First-principles data

Li6MgNi7O16 (space group P-1, #2) / DFT-r2SCAN / modulus of elasticity in shear: 65 GPa / modulus of elasticity: 165 GPa
CaMn3V4O12 (space group C2/m, #12) / r2SCAN+U / modulus of elasticity in shear: 102 GPa / modulus of elasticity: 264 GPa
Ba2MnTiO6 (space group R-3m, #166) / r2SCAN+U / modulus of elasticity in shear: 78 GPa / modulus of elasticity: 198 GPa
Hg3ZnTe4 (space group I-42m) / r2SCAN+rVV10 / modulus of elasticity in shear: 16 GPa / modulus of elasticity: 42 GPa
LiTlCl2 (space group Cmcm, #63) / r2SCAN+rVV10 / modulus of elasticity in shear: 8 GPa / modulus of elasticity: 21 GPa
Sr2GdRuO6 (space group P21/c, #14) / DFT-r2SCAN / modulus of elasticity in shear: 67 GPa / modulus of elasticity: 175 GPa
La3Mn2S6Br (space group P21, #4) / DFT-r2SCAN / modulus of elasticity in shear: 26 GPa / modulus of elasticity: 65 GPa
Li2CdGeS4 (space group I-4) / DFT-r2SCAN / modulus of elasticity in shear: 18 GPa / modulus of elasticity: 47 GPa
Ba2ZnTeO6 (space group Fm-3m) / DFT-r2SCAN / modulus of elasticity in shear: 60 GPa / modulus of elasticity: 156 GPa
MoNiP8 (space group P-31c) / DFT-r2SCAN / modulus of elasticity in shear: 114 GPa / modulus of elasticity: 271 GPa
YMn8Fe4 (space group Cm, #8) / DFT-r2SCAN / modulus of elasticity in shear: 65 GPa / modulus of elasticity: 154 GPa
Ti4H5 (space group P-42m, #111) / DFT-r2SCAN / modulus of elasticity in shear: 44 GPa / modulus of elasticity: 118 GPa
LaMg2Cu2 (space group C2/m, #12) / DFT-r2SCAN / modulus of elasticity in shear: 23 GPa / modulus of elasticity: 61 GPa
aragonite-type LaBO3 / DFT-r2SCAN / modulus of elasticity in shear: 52 GPa / modulus of elasticity: 135 GPa
K2NaSb (space group Cmcm, #63) / r2SCAN+rVV10 / modulus of elasticity in shear: 9 GPa / modulus of elasticity: 22 GPa
Rb2Mn3S4 (space group Ibam, #72) / DFT-r2SCAN / modulus of elasticity in shear: 17 GPa / modulus of elasticity: 42 GPa
half-Heusler LiCdP (space group F-43m) / DFT-r2SCAN / modulus of elasticity in shear: 40 GPa / modulus of elasticity: 98 GPa
Ga2AlAsSe3 (space group Cm) / r2SCAN+rVV10 / modulus of elasticity in shear: 29 GPa / modulus of elasticity: 72 GPa
hexagonal InGaO3 (space group P63/mmc, #194) / r2SCAN+rVV10 / modulus of elasticity in shear: 83 GPa / modulus of elasticity: 219 GPa
RaMn2Sb2 (space group P-3m1, #164) / DFT-r2SCAN / modulus of elasticity in shear: 25 GPa / modulus of elasticity: 62 GPa
BaPd2Sn (space group P63/mmc, #194) / r2SCAN+rVV10 / modulus of elasticity in shear: 25 GPa / modulus of elasticity: 65 GPa
Bi2Te3-type In2Te3 / r2SCAN+rVV10 / modulus of elasticity in shear: 17 GPa / modulus of elasticity: 43 GPa
Be3Al2Si6O18 (space group P6/mcc) / DFT-r2SCAN / modulus of elasticity in shear: 79 GPa / modulus of elasticity: 208 GPa; vs lab value: shear modulus = 79.2 GPa (beryl, single crystal, 298 K)
alpha-BiFeO3 / DFT-r2SCAN / modulus of elasticity in shear: 37 GPa / modulus of elasticity: 99 GPa